Ti_Al in cubic AlSb (F-43m, No. 216) was studied in DD-RSH-CAM (remark: this method missed its lab check), where its maximum stable charge state, q_max equals 0.00 e and its minimum stable charge state equals -1 e.